## Nb4W5 (I4/mmm), (100) surface, 19.2 Å film
PBEsol results
work function: 4.1 eV

## Ni8Pt (100) surface (I4/mmm), 15.0 Å thick film
HSEsol results
remark: doubtful: the cells may be in different spin or electronic states, so their differences needn't come from the stated change
work function: 4.3 eV

## A15 chromium (001) surface, 6.2 Å thick film
PBEsol results
work function: 4.8 eV
experiment: Cr (Im-3m): work function = 4.5 eV (in vacuum)

## PtSnY (10-10) surface (P-62m), 12.9 Å thick film
PBEsol results
work function: 3.4 eV

## Ti2RuNiGe2 (Pmn21), (100) surface, 3.8 Å film
HSE03 results
work function: 4.6 eV

## Ni5Ti, (010) slab, approximately 10 Å thick, with Au on the outermost Ni sites
BEEF-vdW results
work function: 5.4 eV

## Ca2PtAu (Amm2), (010) surface, 3.9 Å film
HSE12s results
work function: 2.7 eV

## Ni4Au2Si7, (001) film, about 8 Å thick, with Pd for the outermost Ni
r²SCAN results
work function: 5.0 eV

## SrZn2Ge2 (P4/nmm), (100) surface, 6.5 Å film
r²SCAN+SOC results
work function: 4.0 eV

## CuHf2Si4 (001) surface (Cmcm), 5.5 Å thick film
r²SCAN results
work function: 4.4 eV

## Al2BaPt2 (101) surface (I4/mmm), 8.0 Å thick film
r²SCAN results
work function: 4.0 eV

## AgTiZr (001) surface (P4/nmm), 9.3 Å thick film
PBEsol results
work function: 4.3 eV

## Ca3In4Ni4, (001) slab, film thickness ~8 Å, plane indexed on the ordered lattice, Ga replacing the outermost In atoms
PBEsol results
work function: 4.2 eV

## Ti4InSnC2 (P-6m2), (11-20) surface, 7.8 Å film
SG4 results
work function: 3.4 eV

## AgCu3 (110) surface (Imma), 7.9 Å thick film
PBEsol results
work function: 4.5 eV

## Ir2NiGe4, (001) film, about 11 Å thick (on the ordered crystal's own axes), with Pt for the outermost Ir
PBEsol results
work function: 4.8 eV

## N5Nb4 (100) surface (I4/m), 13.7 Å thick film
PBEsol results
work function: 3.2 eV

## AlAuTa2 (100) surface (I4/mmm), 7.8 Å thick film
HSE06 results
work function: 4.1 eV

## SiZnZr2 (010) surface (Amm2), 3.8 Å thick film
LDA results
work function: 4.0 eV

## AlInN3Sc (010) surface (C2/c), 4.7 Å thick film
r²SCAN results
work function: 5.0 eV

## BaCa4Sr2 (11-20) surface (P3m1), 10.0 Å thick film
PBEsol results
work function: 2.6 eV

## Pd2NiSb6 (P-31m), (11-20) surface, 13.2 Å film
HSE06 results
work function: 4.7 eV

## C5Hf4Zr (110) surface (I4/m), 20.7 Å thick film
SG4 results
work function: 3.6 eV

## VMo3 (Fm-3m), (110) surface, 4.4 Å film
PBEsol results
work function: 4.6 eV